* α-cristobalite SiO2(101) with 4.9 F per nm², etch step (*O)2SiF2 + F(g) → (*O)SiF3 + *O• (F• breaking the Si-O back bond, from the Si side; once the site has reacted with 1 HF), 1.63 nm² cell: HSE06-D3(BJ)//r²SCAN+rVV10 (remark: this method missed its lab check on barriers; a barrierless path may exist; semilocal DFT tends to lower or remove radicals' barriers) activation barrier relative to the adsorbed state 0.12 eV, Ea,rev 0.59 eV, highest overall barrier between any state and a later state on the energy profile 0.12 eV
* hydrogen-terminated germanium (111) with one Ge-H bond per top-layer atom, etch step (*Ge)2Ge(OH)2 + H2O(g) + H2O(g) → (*Ge)Ge(OH)3 + *GeH + H2O(g) (H2O breaking the Ge-Ge back bond, with a second H2O as the proton's relay; once the site has reacted with 1 H2O), 1.25 nm² cell: r²SCAN+rVV10 (remark: this method missed its lab check on barriers) activation barrier relative to the adsorbed reactants 1.84 eV, relative TS energy (separated reactants = 0) 0.82 eV, reverse barrier height measured from the adsorbed product state 1.01 eV
* hydrogen-passivated silicon (111) surface, reaction Si(SiH3)4(g) + H* → Si(SiH3)3* + SiH4(g) (exchange with a surface group; the two bonds swap partners) at a surface Si atom, 1.15 nm² cell: HSE06-D3(BJ)//r²SCAN+rVV10 with a CCSD(T) cluster correction (remark: not checked against measurements) activation barrier relative to the adsorbed state 2.70 eV, saddle-point energy relative to the separated reactants 2.20 eV, activation energy of the reverse reaction starting from the adsorbed products 3.01 eV, effective energy barrier including the desorption step (largest climb from any state to any later state) 2.70 eV